formula; case; method; remark; result
a-SiO2 surface, OH coverage 4.1 nm⁻²; etch step (*O)2SiF(OH) + HCl(g) → (*O)2SiClF + H2O(g) (HCl replacing OH), at a site where one Si atom starts bonded to F at 1.59, O at 1.59, O at 1.61, O at 1.63 Å, 1.45 nm² cell; transition-state theory on HSE06-D3(BJ)//r²SCAN+rVV10; "r2SCAN+rVV10 missed its lab check on barriers; one patch of a glass that a learned potential made; one site of one small amorphous model; the reference surface relaxed to a lower form; the surface is metastable, as it has a lower form"; "common logarithm of the reaction frequency per free site in s⁻¹ at 25 °C, gas supplied at 1 Torr -6.7; common logarithm of the reaction frequency per free site in s⁻¹ at 250 °C, gas supplied at 1 Torr -3.0; common logarithm of the reaction frequency per free site in s⁻¹ at 600 °C, gas supplied at 1 Torr -1.0; log10 k (k in s⁻¹) at 25 °C, starting from the adsorbed state -2.4; log10 k (k in s⁻¹) at 250 °C, starting from the adsorbed state 3.5; log10 k (k in s⁻¹) at 600 °C, starting from the adsorbed state 6.6"
Si(111) with every top Si atom bearing a single H; etch step (*Si)3SiH + HBr(g) → (*Si)2SiHBr + *SiH (HBr breaking the Si-Si back bond), 1.15 nm² cell; transition-state theory on r²SCAN+rVV10; this method missed its lab check on barriers; "common logarithm of the reaction frequency per free site in s⁻¹ at 25 °C, gas supplied at 1 Torr -21.0; common logarithm of the reaction frequency per free site in s⁻¹ at 250 °C, gas supplied at 1 Torr -10.6; common logarithm of the reaction frequency per free site in s⁻¹ at 600 °C, gas supplied at 1 Torr -5.0; log10 k (k in s⁻¹) at 25 °C, starting from the adsorbed state -13.4"
H-covered GaP(001)-2×2; "reaction In(CH3)3(g) + H* → In(CH3)2* + CH4(g) (exchange with a surface group; the molecule's C atom bonds to the surface group's H atom, and the rest of the molecule stays on the surface) at a surface P atom, one H on each dimer, 1.18 nm² cell"; transition-state theory on HSE06-D3(BJ)//r²SCAN+rVV10; not checked against measurements; "log10 of the number of barrier crossings per second per free site from the gas at 1 Torr, 400 °C 1.8; log10 of the number of barrier crossings per second per free site from the gas at 1 Torr, 550 °C 1.5; log10 of the number of barrier crossings per second per free site from the gas at 1 Torr, 700 °C 1.4; log10 k (s⁻¹) for barrier crossing from the adsorbed state, 400 °C 6.3; log10 k (s⁻¹) for barrier crossing from the adsorbed state, 550 °C 7.4; log10 k (s⁻¹) for barrier crossing from the adsorbed state, 700 °C 8.2"
clean Si(001)-2×1, with one Ga atom in the nearest like top site that isn't bonded to the site; reaction Si2H6(g) → Si2H5* + H* (dissociative adsorption) at the two atoms of one dimer (bare Si and bare Si), 2.36 nm² cell; transition-state theory on rev-vdW-DF2//r²SCAN+rVV10; r2SCAN+rVV10 missed its lab check on barriers; "log10 of the number of barrier crossings per second per free site from the gas at 1 Torr, 400 °C 2.9; log10 of the number of barrier crossings per second per free site from the gas at 1 Torr, 600 °C 2.5; log10 of the number of barrier crossings per second per free site from the gas at 1 Torr, 800 °C 2.3; log10 of the number of barrier crossings per second per free site from the gas at 1 Torr, 1000 °C 2.2; log10 k (s⁻¹) for barrier crossing from the adsorbed state, 400 °C 9.7; log10 k (s⁻¹) for barrier crossing from the adsorbed state, 600 °C 10.1"
otherwise H-passivated 4H-SiC(0001); reaction SiCl3CH3(g) → SiCl2CH3* + Cl* (dissociative adsorption) at two neighbouring top atoms (bare Si and bare Si), 0.98 nm² cell; transition-state theory on rev-vdW-DF2//r²SCAN+rVV10; "r2SCAN+rVV10 missed its lab check on barriers; a spin crossing wasn't calculated; its electronic state is in doubt"; "log10 of the number of barrier crossings per second per free site from the gas at 1 Torr, 1100 °C 2.1; log10 of the number of barrier crossings per second per free site from the gas at 1 Torr, 1350 °C 2.0; log10 of the number of barrier crossings per second per free site from the gas at 1 Torr, 1600 °C 2.0"
Si(001)-(2×1)-Cl surface; "reaction Si2H6(g) + Cl* → SiH3* + SiH3Cl(g) (exchange with a surface group; the two bonds swap partners) at a surface Ge atom next to Ge, 2.36 nm² cell"; transition-state theory on ωB97M-V//r²SCAN+rVV10; not checked against measurements; "log10 of the number of barrier crossings per second per free site from the gas at 1 Torr, 400 °C -12.9; log10 of the number of barrier crossings per second per free site from the gas at 1 Torr, 600 °C -9.5; log10 of the number of barrier crossings per second per free site from the gas at 1 Torr, 800 °C -7.4; log10 of the number of barrier crossings per second per free site from the gas at 1 Torr, 1000 °C -5.9; log10 k (s⁻¹) for barrier crossing from the adsorbed state, 400 °C -4.9; log10 k (s⁻¹) for barrier crossing from the adsorbed state, 600 °C -1.3"
OH/NH-terminated β-Si3N4(0001) (6.0 OH/nm², 6.0 NH/nm²); etch step (*N)2(*NH)SiF + HF(g) → (*N)2SiF2···*NH2 (HF adding across the Si-N back bond (to *NH), with a neighbouring group of the surface as the proton's relay), 1.50 nm² cell; transition-state theory on HSE06-D3(BJ)//r²SCAN+rVV10 with a CCSD(T) cluster correction; "r2SCAN+rVV10 missed its lab check on barriers; the surface is metastable, as it has a lower form"; "decadic logarithm of the barrier-crossing frequency per vacant site in s⁻¹ from the gas at 1 Torr and 25 °C -14.1; decadic logarithm of the barrier-crossing frequency per vacant site in s⁻¹ from the gas at 1 Torr and 250 °C -7.2; decadic logarithm of the barrier-crossing frequency per vacant site in s⁻¹ from the gas at 1 Torr and 600 °C -3.6; log₁₀ of the surface reaction rate constant k (s⁻¹) from the adsorbed state at 25 °C -11.7; log₁₀ of the surface reaction rate constant k (s⁻¹) from the adsorbed state at 250 °C -1.5; log₁₀ of the surface reaction rate constant k (s⁻¹) from the adsorbed state at 600 °C 3.8"
bare (-111) surface of monoclinic HfO2; etch step CHF3(g) → CF2 (near the surface, with no covalent bond to it) + F (on 1 Hf) + H (on 1 O) (CHF3 breaking its C-F bond), 1.31 nm² cell; transition-state theory on RPBE//r²SCAN+rVV10; "not checked against measurements; a lower path may exist"; "common logarithm of the reaction frequency per free site in s⁻¹ at 25 °C, gas supplied at 1 Torr -14.2; common logarithm of the reaction frequency per free site in s⁻¹ at 250 °C, gas supplied at 1 Torr -7.2; common logarithm of the reaction frequency per free site in s⁻¹ at 600 °C, gas supplied at 1 Torr -3.3"
otherwise H-saturated Ge(001)(2×1); reaction SiH4(g) → SiH3* + H* (dissociative adsorption) at the two atoms of one dimer (bare Ge and bare Ge), 2.56 nm² cell; transition-state theory on rev-vdW-DF2//r²SCAN+rVV10; r2SCAN+rVV10 missed its lab check on barriers; "log10 of the number of barrier crossings per second per free site from the gas at 1 Torr, 300 °C -0.5; log10 of the number of barrier crossings per second per free site from the gas at 1 Torr, 400 °C 0.1; log10 of the number of barrier crossings per second per free site from the gas at 1 Torr, 500 °C 0.5; log10 k (s⁻¹) for barrier crossing from the adsorbed state, 300 °C 6.6; log10 k (s⁻¹) for barrier crossing from the adsorbed state, 400 °C 7.4; log10 k (s⁻¹) for barrier crossing from the adsorbed state, 500 °C 8.0"
fluorinated α-Al2O3(0001), with 10.2 F per nm²; ligand transfer F* + Hhfac → hfac* + HF, which hands hfac to a top Al atom (originally bonded to 2 O and 2 F), 1.37 nm² cell; transition-state theory on HSE06-D3(BJ)//r²SCAN+rVV10; "r2SCAN+rVV10 missed its lab check on barriers; the starting site has a lower form"; "common logarithm of the reaction frequency per free site in s⁻¹ at 150 °C, gas supplied at 1 Torr 3.1; common logarithm of the reaction frequency per free site in s⁻¹ at 250 °C, gas supplied at 1 Torr 2.2; common logarithm of the reaction frequency per free site in s⁻¹ at 350 °C, gas supplied at 1 Torr 1.7; log10 k (k in s⁻¹) at 150 °C, starting from the adsorbed state 4.6; log10 k (k in s⁻¹) at 250 °C, starting from the adsorbed state 6.1; log10 k (k in s⁻¹) at 350 °C, starting from the adsorbed state 7.1"
bare monoclinic ZrO2(-111); "etch step *Zr + *OH + HCl(g) → *Zr-Cl + H2O(g) (HCl turning OH into H2O; once the site has reacted with 1 HCl), 1.33 nm² cell"; transition-state theory on rev-vdW-DF2//r²SCAN+rVV10; "not checked against measurements; the products lie above the transition state"; "common logarithm of the reaction frequency per free site in s⁻¹ at 600 °C, gas supplied at 1 Torr 4.7; log10 k (k in s⁻¹) at 25 °C, starting from the adsorbed state 11.4; log10 k (k in s⁻¹) at 250 °C, starting from the adsorbed state 11.8; log10 k (k in s⁻¹) at 600 °C, starting from the adsorbed state 12.1"